Calculated properties

Q: What does r2SCAN on HSE06 geometries give for C on O's site in bixbyite In2O3 [Ia-3] (charge +3, spin 1/2, about C1 symmetry, nucleus: In with 5 O at 2.04 to 2.33 Å, 3.8 Å from the atom with the most spin) (remark: this charge is never the stable one; the isotropic part lacks core polarization)?
A: The isotropic part of the ¹¹⁵In hyperfine interaction is 204 MHz and the anisotropic ¹¹⁵In hyperfine interaction constant b (A∥ = a + 2b) is 4.59 MHz.